Simulation summary

r²SCAN on r²SCAN+rVV10 geometries gives an O atom (in Cl2HOV; bonded to H and V; donating an H bond to O) of the adsorbed product of the step O-VCl3* + H2O → O-VCl2(OH)* + HCl (earlier: VCl4 binds at O-H and loses Cl as HCl) on (101)-oriented α-cristobalite SiO<sub>2</sub> with a single-silanol surface concentration of 4.9 × 10¹⁴ cm⁻² (adsorption density 0.61 nm⁻²) (remark: the product may have lower forms) a Bader charge of O (ground state) of -1.12 e, a Bader charge of O (with the core hole, counting its charge) of -0.74 e and an adsorbate's gain of Bader electrons with the core hole (which overstates the charge transfer) of 0.21.
DFT-r2SCAN predicts that the oxygen vacancy in ceria (CeO<sub>2</sub>) in Fm-3m, cubic (charge +2, atom: O with 4 Ce at 2.30 to 2.50 Å, 2.5 Å from the defect) has a Bader charge of O (ground state) of -1.22 e and a change in the Bader charge of O (from the perfect crystal) of -0.03 e.
r²SCAN on r²SCAN+rVV10 geometries predicts that an O atom (in C5H7O2; bonded to C, and to Al of the surface; accepting an H bond from O; one of 2 alike) of reacted acetylacetone (enol) (split into C5H7O2 (on Al) and H (on O)) on bare α-Al2O3(1-102) (coverage 0.82 per nm²) (remark: other products may be lower) has a Bader charge of O (ground state) of -1.35 e, a Bader charge of O (with the core hole, counting its charge) of -0.79 e, an adsorbate's gain of Bader electrons with the core hole (which overstates the charge transfer) of 0.13 and a range of the initial-state O 1s shifts over the like atoms (highest less lowest) of 0.24 eV.
r²SCAN on r²SCAN+rVV10 geometries predicts that an O atom (bonded to H and C, and to Pt of the surface) of intact adsorbed EtOH on uncovered (111) face of platinum (adsorption density 0.94 nm⁻²) has a Bader charge of O (ground state) of -1.14 e, a Bader charge of O (with the core hole, counting its charge) of -0.79 e and an adsorbate's gain of Bader electrons with the core hole (which overstates the charge transfer) of 0.38.
r²SCAN on r²SCAN+rVV10 geometries predicts that a surface O atom (bonded to H and 3 La; donating an H bond to O; 0.1 Å below the adsorbate-free surface's top heavy atom) beside the adsorbed product of the step O-H* + O-Hf(C5H5)(NMe2)2* → (O)2Hf(C5H5)(NMe2)* + HNMe2 (earlier: HfCp(NMe2)3 binds at O-H and loses NMe2 as HNMe2) on hydroxyl-terminated hexagonal La<sub>2</sub>O<sub>3</sub>(0001) with a surface OH density of 10.0 nm⁻² (adsorption density 0.83 nm⁻²) (remark: one of several forms of this termination; the surface is metastable, as it has a lower form; the product may have lower forms; a little less sure, as it converged slowly) has a Bader charge of O (with the core hole, counting its charge) of -0.87 e.
DFT-r2SCAN predicts that Mg on Ti's site next to interstitial H in rutile TiO2 in P42/mnm (charge -1, atom: O with 2 Ti at 1.85 to 1.89 Å and 1 Mg at 2.05 Å, 2.1 Å from the defect) has a Bader charge of O (ground state) of -1.18 e and a change in the Bader charge of O (from the perfect crystal) of -0.01 e.
r²SCAN on r²SCAN+rVV10 geometries predicts that an O atom (bonded to C, and to 2 Mo of the surface; one of 2 alike) of intact adsorbed dicobalt hexacarbonyl tert-butylacetylene on uncovered (110) face of molybdenum (adsorption density 0.65 nm⁻²) (remark: partly dissociated, with a bond stretched by over 18%) has a Bader charge of O (ground state) of -1.16 e, a Bader charge of O (with the core hole, counting its charge) of -0.77 e, an adsorbate's gain of Bader electrons with the core hole (which overstates the charge transfer) of 0.81 and a range of the initial-state O 1s shifts over the like atoms (highest less lowest) of 0.13 eV.
r²SCAN on r²SCAN+rVV10 geometries gives an O atom (in HOZn; bonded to H and Zn; accepting an H bond from O) of the adsorbed product of the step O-ZnEt* + H2O → O-Zn(OH)* + C2H6 (earlier: ZnEt2 binds at O-H and loses Et as C2H6) on hydroxylated cubic bixbyite In<sub>2</sub>O<sub>3</sub>(111) (3.4 bridging OH/nm²) (adsorption density 0.56 nm⁻²) (remark: the product may have lower forms) a Bader charge of O (ground state) of -1.26 e, a Bader charge of O (with the core hole, counting its charge) of -0.76 e and an adsorbate's gain of Bader electrons with the core hole (which overstates the charge transfer) of 0.24.
r²SCAN on r²SCAN+rVV10 geometries predicts that a surface O atom (bonded to 3 Zr, and to Hf of the adsorbate; 0.8 Å below the adsorbate-free surface's top heavy atom) beside the adsorbed product of the step Hf(NMe2)3* → Hf(NMe2)2* + NMe2* (earlier: Hf(NMe2)4 dissociates at its bond to NMe2) on clean (-111) face of ZrO<sub>2</sub> in the monoclinic phase (adsorption density 0.75 nm⁻²) (remark: the product may have lower forms) has a Bader charge of O (ground state) of -1.35 e and a Bader charge of O (with the core hole, counting its charge) of -0.84 e.
DFT-r2SCAN predicts that the aluminum–hafnium complex (Al<sub>Y</sub>–Hf<sub>Y</sub>) in cubic Y<sub>2</sub>O<sub>3</sub> (charge -1, on the Y site with 6 O at 2.25 to 2.33 Å and the Y site with 6 O at 2.28 Å, atom: O with 1 Hf at 1.97 Å and 2 Y at 2.20 to 2.29 Å, 2.0 Å from the defect) has a Bader charge of O (ground state) of -1.38 e and a change in the Bader charge of O (from the perfect crystal) of 0.09 e.
DFT-r2SCAN gives the yttrium–vacancy complex (Y<sub>Hf</sub>–V<sub>O</sub>) in HfSiO<sub>4</sub> in I4<sub>1</sub>/amd, tetragonal (charge +1, atom: O with 2 Si at 1.65 to 1.76 Å and 1 Hf at 2.29 Å, 4.2 Å from the defect) a Bader charge of O (ground state) of -1.61 e and a change in the Bader charge of O (from the perfect crystal) of -0.13 e.
r²SCAN on r²SCAN+rVV10 geometries gives a surface O atom (bonded to Ru, and to W of the adsorbate; 1.0 Å above the adsorbate-free surface's top heavy atom) beside reacted WCl6 (split into Cl4W (on O and Ru) and 2 × Cl (on Ru)) on (0001) face of ruthenium with 25% of its hcp hollows filled by oxygen in a 2×2 superstructure (adsorption density 0.99 nm⁻²) (remark: other products may be lower) a Bader charge of O (ground state) of -0.86 e and a Bader charge of O (with the core hole, counting its charge) of -0.62 e.